DFT results

FePtMnNi5 (P4/mmm) by HSE06 → enthalpy of formation -0.28 eV/atom
NaBiF6 (R-3) by PBEsol → electron band mass 1.28 mₑ
Li2AlInSeS3 (P1) by r²SCAN → volume 22.1 Å^3/atom
AgTlSe (Pnma), -0.8% biaxial strain in the (010) plane by PBEsol → calculated minimum direct band gap 0.523 eV
Sc2Zr2O7 (Fd-3m) by MACE-MPA-0 (machine-learned potential) → volume 12.5 Å^3/atom
In2Ga4Te3SSe2 (Cm) by HSE06+D3(BJ) → calculated band gap Eg 1.83 eV
Hg2GeSiBi4 (I-4) by HSE06 → volume 34.3 Å^3/atom
BaMgBiF (P4/nmm), biaxially strained by -2% in the (001) plane by r2SCAN+D3(BJ) (remark: without LO-TO splitting) → highest phonon wavenumber at q = 0 (without LO–TO splitting) 284 cm⁻¹
Cu3AuAg (C2/c) by PBEsol → calculated band gap Eg 0.00 eV
InP, biaxially strained by -2% in the (110) plane by LDA+SOC → lowest Γ-point phonon frequency excluding acoustic modes (imaginary reported as negative) 311.8 cm⁻¹
Sr2PdAuN (P4/mmm) by PET-MAD-S 1.6 (machine-learned potential) → enthalpy of formation -0.49 eV/atom
Co4GaAlSn2 (Pmmm) by r²SCAN (remark: doubtful: two programs disagree under PBEsol) → excess enthalpy over a mechanical mixture of Pmmm Co4GaAl3 and Pmmm Co4GaSn3 12.11 meV atom⁻¹
Ni2B (I4/mcm), biaxially strained by +1% in the (001) plane by r²SCAN → unit-cell parameter a 4.977 angstrom, c-axis lattice parameter 4.176 angstrom, crystallographic density Dx 8.234 g/cm3, mean NN distance 2.113 angstrom, minimum distance from B to its nearest neighbors 2.088 angstrom, first-shell B bond distance (max.) 2.125 angstrom; vs observed: unstrained Ni2B (I4/mcm): a = 4.99 Å; unstrained Ni2B (tetragonal, I4/mcm): density 8.05 g/cm³ (theoretical density from lattice)
Ti2TaNbCu8 (C2/m), biaxially strained by -2% in the (010) plane by PBEsol → volume 12.6 Å^3/atom
LaScNb2O8 (I-4) by SevenNet-0+D3(BJ) (machine-learned potential) → lowest Γ-point phonon frequency excluding acoustic modes (imaginary reported as negative) 88.64 cm⁻¹
WC-type NbN, biaxially strained by -3% in the (10-10) plane by PET-OMat-S (machine-learned potential) → total energy per atom referenced to zero strain 48.27 meV atom⁻¹, average in-plane normal stress (+ tensile, − compressive) -24.48 GPa